DFT results

According to r2SCAN meta-GGA, CsAsS2 (R-3m) has an E_f of -0.55 eV/atom.
According to DFT-LDA, Cd2Al2Se5 (P-3m1) has an E_f of -0.65 eV/atom.